{"formula": "bare silicon (001) wafer surface, 2×1 reconstructed", "case": "reaction Si2Cl6(g) → Si2Cl5* + Cl* (dissociative adsorption; the two halves go to the two atoms of one dimer) at whichever two nearby dimer atoms give the lowest path (bare Si and bare Si), 2.36 nm² supercell", "xc": "r²SCAN+rVV10", "remark": "this method missed its lab check on barriers; a lower path may exist", "Ea from the adsorbed state [eV]": 0.34, "TS energy vs. separated reactants [eV]": -0.24, "reverse barrier [eV]": 2.37, "overall activation energy, largest rise from any state to a later one [eV]": 0.34}
{"formula": "α-cristobalite SiO2(101) with 4.9 single silanols per nm²", "case": "reaction O-SiMe3* + ZrCl4 → O-ZrCl3* + SiMe3Cl (inhibitor's displacement; following O-H* + SiMe3(NMe2) → O-SiMe3* + HNMe2; the grafted Si is bonded to one O of the surface), 1.63 nm² cell", "xc": "rev-vdW-DF2//r²SCAN+rVV10", "remark": "not checked against measurements; a higher saddle may lie on the way", "Ea from the adsorbed state [eV]": 1.67, "TS energy vs. separated reactants [eV]": 0.86, "reverse reaction barrier relative to the adsorbed product state [eV]": 1.47, "overall activation energy, largest rise from any state to a later one, with desorption included [eV]": 1.67}